Calculated properties

Task: estimate the DFT-LDA result for ScB7P8 (space group P-6m2) (remark: doubtful: the gap is so narrow that the bands may be crossed or inverted).
Answer: calculated energy gap 0.09 eV

Task: estimate the r2SCAN meta-GGA result for ordered W0.375Mo0.625N (space group P-6m2).
Answer: a-axis length 2.848 Å, lattice parameter c 22.98 Å, crystal density 11.77 g/cm^3, avg. NN distance rNN 2.159 Å, d_min(Mo–first shell) 2.136 Å and maximum first-shell bond length around molybdenum 2.217 Å